Computed values

optB88-vdW predicts that trigonal Al3BN3P [P3m1] has a calculated energy band gap of 1.6 eV.

Experiment gives Bi2Te3 (R-3m) a smallest direct gap of 0.18 eV. DD-RSH-CAM predicts that rhombohedral dibismuth tritelluride [R-3c] has a calculated minimum direct band gap of 0.940 eV.